Simulation summary

According to r2SCAN+rVV10, tetragonal InGaP<sub>2</sub>(112) [zincblende (110)] on tetragonal MgGeAs<sub>2</sub>(110) (remark: not checked against measurements) has a valence offset (film less substrate) of 0.00 eV and a conduction offset (film less substrate) of 0.16 eV. At the r2SCAN+rVV10 with HSE06 band edges level, I-42d CuAlS2(110) on P2/c ScTaO4(110) shows a valence offset (film less substrate) of 2.75 eV and a conduction offset (film less substrate) of 0.10 eV. According to r2SCAN+rVV10 with HSE06 band edges, HfO<sub>2</sub>(001) [Pbca] on tetragonal Ba<sub>2</sub>OTe(001) has a valence offset (film less substrate) of -3.95 eV and a conduction offset (film less substrate) of -0.35 eV. According to r2SCAN+rVV10, cubic GaAs(110) on tetragonal AlInP<sub>2</sub>(112) [zincblende (110)], coincidence cell 2 (remark: not checked against measurements) has a valence offset (film less substrate) of 0.59 eV and a conduction offset (film less substrate) of -0.29 eV. In experiments on the interface of GaAs with In0.5Al0.5P, the valence band offset is 0.62 eV (GaAs's edge is the higher) and the conduction band offset is 0.31 eV (In0.5Al0.5P's edge is the higher). According to r2SCAN+rVV10 with HSE06 band edges, 4H SiC(10-10) on tetragonal ZnF<sub>2</sub>(110) has a valence offset (film less substrate) of 3.24 eV and a conduction offset (film less substrate) of 0.23 eV. At the r2SCAN+rVV10 with HSE06 band edges level, F-43m BN(100) on P21/c Ca3WO6(001) shows a valence offset (film less substrate) of 2.43 eV and a conduction offset (film less substrate) of 3.60 eV. At the r2SCAN+rVV10 with HSE06 band edges level, tetragonal HgCdTe<sub>2</sub>(100) [zincblende (110)] on cubic RbAu(110) shows a valence offset (film less substrate) of -0.35 eV and a conduction offset (film less substrate) of -0.09 eV. According to r2SCAN+rVV10 with HSE06 band edges, cubic AlAs(110) on tetragonal CuInS<sub>2</sub>(110), coincidence cell 3 (remark: this method missed its lab check) has a valence offset (film less substrate) of 0.09 eV and a conduction offset (film less substrate) of 0.88 eV.